First-principles data

r²SCAN predicts that F on N's site with added H near the interface of Al2O3 on GaN(0001) (6.2 Å deep in GaN, interface 1, Ga-face (0001) GaN/Al$_{2}$O$_{3}$) (remark: one site in one model; shallow levels aren't counted) has a stable charge with the Fermi level at the VBM of GaN of 3 e and a stable charge with the Fermi level at the CBM of GaN of 1 e.
binary-encounter-Bethe (BEB) theory on G0W0 levels//ωB97X-D3(BJ) predicts that gaseous NEt2 (name: diethylaminyl radical) (remark: this method missed its lab check) has a peak total electron-impact ionization cross section of 14.0 Å².
ωB97M-V/C-PCM//B3LYP-D4 predicts that GeH(GeH$_{3}$)(OH)-GeH$_{3}$ as a germanium cluster model, Ge-Ge bond oxidized by H$_{2}$O$_{2}$(aq) with NH$_{3}$(aq) (cluster + 3 explicit waters, 1 mol dm⁻³ etchant as a preassociated complex, competing non-lowest path, multistep oxidation) (remark: this method missed its lab check; ωB97M-V's barriers for Ge and SiGe are far above those from measured etch rates) has a Gibbs energy barrier at 25 °C (largest rise from the reactants or any minimum reached first) of 117.8 kJ/mol.
LC-ωPBE-D3(BJ)/SMD//B3LYP-D4 gives the aqueous cleavage of the Si-O bond of SiF3-OSi(OH)3 (a cluster model of SiO2) by OH⁻ (1 further explicit water, etchant at 1 mol/L, associative path) (remark: this method missed its lab check; with so few waters the separated reactants lie too high, so the etchant seems too reactive) a Gibbs energy of the product complex relative to the separated reactants (25 °C) of -106.1 kJ/mol.
ωB97M-V//r²SCAN+rVV10 predicts that SiF$_{4}$ adsorbed on the clean β-Ga$_{2}$O$_{3}$(010) surface (associative (non-dissociative) adsorption at 0.73 nm⁻²) (remark: not checked against measurements; the surface is metastable, as it has a lower form; at best metastable, as a reacted form is lower in r2SCAN+rVV10) has an adsorption energy (negative if bound) of -2.25 eV.
B3LYP-D4/C-PCM gives the intermediate in the aqueous oxidation of the Si-As bond of SiH2(OH)-AsH2 (a cluster model of arsenic-doped silicon) by H2O2 with NH3 (3 further explicit waters, etchant at 1 mol/L, its parts already together, multistep oxidation; at this point: adduct) a Si-As distance (bond to the leaving group) of 2.534 Å.
ωB97M-V/SMD//B3LYP-D4 predicts that the intermediate formed during F⁻-induced Zr–O scission of the ZrO$_{2}$ model cluster Zr(OH)$_{3}$-OZr(OH)$_{3}$ in water (4 further explicit waters, etchant at 1 mol/L, a path on which the metal first binds the new group; at this point: with the bond whole and a new group other than water on the metal) has a Zr-O Wiberg bond order (bond to the leaving group) of 0.43, an intrinsic atomic orbital charge on the central Zr of 1.76 e, an intrinsic atomic orbital charge on the leaving O of -0.83 e and a Zr-F Wiberg bond order (new bond) of 0.61.
RPBE on r²SCAN geometries predicts that Na substituted at the Ru position in non-crystalline Ru$_{70}$Ta$_{30}$ (mean across local environments, one per site) (remark: not checked against measurements; a learned potential made the glass; only 1 site gave a value; sites were chosen for an easy hop of the host's atom) has a binding energy to a neighbouring Ru vacancy (positive if they attract) of 0.45 eV and a barrier to hop into a neighbouring Ru vacancy of 0.25 eV.
DD-r²SCAN predicts that a vanadium-on-silicon substitution next to a chlorine-on-carbon substitution in 4H-silicon carbide (most stable configuration of each charge state) (remark: not checked against measurements) has a lowest principal value of the elastic dipole (positive if it expands the crystal) (charge +2, Fermi level at the valence band top) of 4.6 eV, a middle principal value of the elastic dipole (positive if it expands the crystal) (charge +2, Fermi level at the valence band top) of 27.9 eV and a highest principal value of the elastic dipole (positive if it expands the crystal) (charge +2, Fermi level at the valence band top) of 27.9 eV.
r²SCAN+rVV10 gives the band of the bend of OH bonded to Hf and two Zr (the lower in wavenumber of 2 such; one mode per cell) at the reacting site after the step O-HfCl3* + H2O → O-HfCl2(OH)* + HCl (earlier: HfCl4 binds at O-H and loses Cl as HCl) on (-111) facet of monoclinic ZrO$_{2}$ hydroxylated to 4.5 bridging OH sites per nm² (A$_{cell}$ = 1.3 nm²) (remark: the product may have lower forms) a share of the named motion in the band of 79 %.
r²SCAN+rVV10 gives monolayer CuSbP$_{2}$Se$_{6}$ in the CuInP$_{2}$S$_{6}$ structure (antipolar form, alternate rows of cells reversed, at the polar phase's lattice) (remark: not checked against measurements) an energy relative to the polar form of -50.7 meV per 10-atom cell.
optB88-vdW//rev-vdW-DF2 predicts that the surface reaction Si$_{3}$H$_{8}$(ads) + I(ads) → SiH$_{3}$SiH$_{2}$SiH$_{2}$(ads) + HI(ads) on Si-terminated HfSi(210) (lattice parameters b < c < a) (remark: the same calculation in rev-vdW-DF2 missed its lab check; an adsorbate has partly split) has an activation barrier from the separately adsorbed reactants of 1.18 eV.
PBEsol on HSE06 geometries predicts that an N vacancy (charge 0; spin moment 1 μB; 3.0 Å into the amorphous Si4O5N2 from the interface; nearest its centre are O at 0.2 Å, Si at 1.6 Å and Si at 1.8 Å) in a stack of Si$_{4}$O$_{5}$N$_{2}$ layer on the (001) surface of silicon (remark: atoms' shifts narrowly missed their lab check; one small model of the interface; atoms move off their sites) has an initial-state O 1s binding-energy shift caused by the defect (one atom 3.1 Å from the defect's centre) of -0.01 eV, an initial-state Si 2p binding-energy shift caused by the defect (one atom 3.1 Å from the defect's centre) of 0.17 eV, an initial-state O 1s binding-energy shift caused by the defect (one atom 3.2 Å from the defect's centre) of 0.05 eV and an initial-state Si 2p binding-energy shift caused by the defect (one atom 3.2 Å from the defect's centre) of -0.10 eV.
r²SCAN + harmonic transition-state theory predicts that interstitial phosphorus diffusion in platinum (Fm-3m) (exposed to PH$_{3}$ and H$_{2}$ at 1 bar each, extrapolated from infinite dilution, ignoring compound formation) (remark: not checked against measurements; run without spin, though r2SCAN would give the crystal moments; the small cell strains the saddle, raising its energy; beyond the dilute limit, so only a formal value) has a log10 of the permeability in atoms/(m s) (800 °C) of 15.8.
LC-ωPBE-D3(BJ)/SMD//B3LYP-D4 predicts that the aqueous cleavage of the Ge-Ge bond of Ge(GeH3)2(OH)-GeH3 (a cluster model of germanium) by water (helped by H3PO4) (3 further explicit waters, etchant at 1 mol/L, an alternative to the lowest path found, direct path with no adduct) (remark: this method missed its lab check; ωB97M-V's barriers for Ge and SiGe are far above those from measured etch rates) has a Gibbs energy barrier at 25 °C (largest rise from the reactants or any minimum reached first) of 160.2 kJ/mol.
r²SCAN molecular dynamics predicts that a recoiling B atom in boron nitride (h-BN structure, bonded to 3 N, 192-atom cell, 0 K, r2SCAN+rVV10 lattice parameters, PKA direction [-1 0.31 0.69 0.57] in four-index notation, 47° off-bond, 0.8 Å impact parameter on the N atom 4.0 Å ahead, individual trajectory, recoil energy 42.8 eV) has a potential energy over the perfect crystal's (at 2.04 fs) of 4.98 eV, a potential energy over the perfect crystal's (at 3.29 fs) of 8.68 eV, a potential energy over the perfect crystal's (at 4.62 fs) of 10.08 eV, a potential energy over the perfect crystal's (at 6.97 fs) of 13.32 eV, a potential energy over the perfect crystal's (at 10.51 fs) of 18.47 eV and a potential energy over the perfect crystal's (at 15.06 fs) of 30.78 eV.